Simulation summary

amorphous In-Ga-Zn oxide (In:Ga:Zn = 5:1:6), O atom (bonded to 2 In and 1 Zn; 2.87 Å from the defect) at an O vacancy holding two H (charge +2; as one H on metal and a hydroxyl; the missing O was bonded to 3 In; nearest metals In at 2.0 Å, In at 2.3 Å, In at 2.6 Å, In at 2.9 Å and In at 3.3 Å); DFT (r2SCAN) (remark: not checked against measurements; a learned potential made the glass; without the cell's charged background, about 0.2 eV higher per unit of positive charge; with the core hole its sign may differ); initial-state chemical shift of the O 1s binding energy from its mean in the defect-free film: 0.00 eV; initial-state O 1s core-level binding energy shift relative to the same atom in the defect-free structure: 0.12 eV
a-HfO₂ slab with 6.7 surface OH per nm², reaction O-H* + Hf(MeCp)2Me(OMe) → O-Hf(MeCp)2Me* + MeOH (Hf(MeCp)2Me(OMe) = methoxo(methyl)bis(methylcyclopentadienyl)hafnium) at a full inhibitor layer of butanethiol (bound by BuSH + OH* → C4H9S* + H2O; 3.3 per nm²), less one molecule per cell,, at a gas pressure of 10 Pa, in a 1.19 nm² simulation cell; transition-state theory on rev-vdW-DF2//r2SCAN+rVV10 (remark: not checked against measurements; one patch of a glass that a learned potential made; with estimated vibrations); lg(r_net / s⁻¹) per site, competing pathways excluded, T = 150 °C: -1.3; lg(r_net / s⁻¹) per site, competing pathways excluded, T = 250 °C: -1.7; lg(r_net / s⁻¹) per site, competing pathways excluded, T = 350 °C: -2.1
gas-phase ion-pair dissociation e⁻ + SnH(SiH₃) → Sn(SiH₃)⁺ + H⁻ + e⁻; PBE0-D3(BJ)//ωB97X-D3(BJ) (remark: not checked against measurements); reaction threshold energy from thermochemistry at 0 K: 9.04 eV
amorphous In-Ga-Zn oxide (In:Ga:Zn = 1:2:1), Zn atom (bonded to 5 O; 3.71 Å from the defect) at interstitial H (charge -1; as a hydroxyl; nearest metals In at 2.5 Å, In at 2.6 Å, In at 2.6 Å, Ga at 2.9 Å and In at 3.0 Å); DFT (r2SCAN) (remark: not checked against measurements; a learned potential made the glass; it may ionize in a larger cell; metals trap two of the electrons, and in HSE06 such forms are almost never as stable as charge +1; includes a lasting rearrangement of the glass; without the cell's charged background, about 0.2 eV higher per unit of positive charge; with the core hole its sign may differ); initial-state chemical shift of the Zn 1s binding energy from its mean in the defect-free film: -0.42 eV; initial-state Zn 1s core-level binding energy shift relative to the same atom in the defect-free structure: -0.07 eV
B4-type GaN with 33.3% of its cation sites occupied by Sc, columnar dopant ordering along the c axis, Ga₃₂Sc₁₆N₄₈ cell at its equilibrium lattice parameters; hybrid DFT (HSE06); cell length a: 3.304 Å; c-axis lattice parameter: 5.202 Å
rutile TiO₂ with 1 Be substituting for Ti and 1 Be interstitial per 16 formula units, lowest arrangement found, stress-free, space group C2/m, the ideal rutile cell's axes a ≤ b, single domain at 0 K and fixed strain; r2SCAN+rVV10 with PBEsol's Born charges and ε∞ (remark: this method missed its lab check; the rutile cell is partly reconstructed; the rutile cell can't hold a distortion that may lower it; undoped rutile TiO2 comes out much too soft); dielectric constant along c between fields of ±1 MV/cm: 183; c-axis induced polarization at E = 1 MV/cm: 16.10 μC cm⁻²; charged energy density for a c-axis field of 1 MV/cm: 7.50 J/cm³
bimolecular gas-phase exchange NiCl₂ + Si₂H₆ → NiHCl + SiH₃SiH₂Cl; CCSD(T)//ωB97X-D3(BJ) (remark: not checked against measurements; the saddle lies below the separated products; its basis overbinds saddles with such heavy atoms, so the barrier is probably too low); ΔH‡(298 K) relative to separated reactants on the triplet surface: 30.9 kJ/mol
gas-phase reaction BH2(NHtBu) → BH + tBuNH2; ωB97M(2)//PBE0-D3(BJ) (remark: not checked against measurements; the saddle lies below the separated products; the program warned about an electronic state); single-step enthalpy barrier at 298 K: 440.5 kJ/mol
α-cristobalite SiO₂(101) slab with 4.9 Si-bound CH₃ per nm² of surface, surface C atom (bonded to 3 H, and to C of the adsorbate; 1.0 Å above the adsorbate-free surface's top heavy atom) beside reacted hexafluorobutadiene (turned into C5H3F6 (with CH3 from the slab, on Si)), surface coverage 0.61 nm⁻²; r2SCAN ΔSCF on r2SCAN+rVV10 geometries (remark: its lab check passed, but had no case like this; other products may be lower); C 1s binding energy (referenced to the vacuum level of the adsorbate-free surface, calibrated to one measured line): 290.35 eV
beta-trisilicon tetranitride, Zn at the Si position, spin magnetic moments of 2 and 1 μB in charge states 0 and -1, respectively; hybrid DFT (HSE06) (remark: from an extrapolated curve; such barriers missed their lab check, and real ones can be far lower); hole capture barrier E_b (classical, CCD, initial charge state q = -1): 0.00 eV; Marcus barrier height for hole trapping at the defect with charge -1: 0.00 eV
Ni₅Al₃ (Cmmm, No. 65), Ni vacancy defect, the 4h Ni site, with the a axis shorter than b; PBEsol + dilute-defect thermodynamics (remark: not checked against measurements); low-T effective defect formation energy, E_f^eff, for the on-stoichiometry crystal: 1.03 eV
first intermediate in the aqueous cleavage of the Sn-O bond of Sn(CH3)(OH)2-OSn(OH)2CH3 (a cluster model of a tin-oxo resist) by HF2⁻ with NH4⁺, 3 further explicit waters, etchant at 1 mol/L, its parts already together, a path on which the metal first binds the new group; at this point: with the bond whole and a new group other than water on the metal; B3LYP-D4/C-PCM; Sn-O bond distance (bond to the leaving group): 1.995 Å; internuclear separation R(Sn–F) of the new bond: 2.064 Å; angle between the newly bound group and the leaving group at the reaction center: 92 °